Calculated properties

Compound & System & Method & Wall width 2ξ of a tanh profile [Å] \\
\hline
180° domain wall on (11$\bar{2}$0) in R3c LiTaO$_{3}$ & Y-wall, c-plane biaxial strain +2% & r2SCAN+rVV10 & 2.9 \\